Simulation summary

Task: estimate the r²SCAN+rVV10 with HSE06 band edges result for antisite S on the W sublattice (SW) in ordered W0.5Mo0.5S2 (Cmm2).
Answer: zero-phonon energy for electron capture at a centre of charge 0 0.78 eV, relaxation energy for electron capture in charge state 0 0.04 eV, vertical emission energy for radiative electron capture by the 0 state 0.75 eV and FWHM at 300 K of the luminescence from electron capture by a centre of charge 0 0.10 eV

Q: What does r²SCAN with HSE06 band edges give for an O vacancy (VO) in CoBO3 (R-3c) (in equilibrium with the host's decomposition products)?
A: The formation energy (charge +2, Fermi level at VBM) is 1.58 eV, the formation energy (charge +1, Fermi level at VBM) is 1.94 eV, the formation energy (charge 0, Fermi level at VBM) is 4.29 eV and the formation energy (charge -1, Fermi level at VBM) is 6.67 eV.